r2SCAN+U run on Hf2TiO6 (space group Pbcn) finished: formation energy = -3.7 eV/atom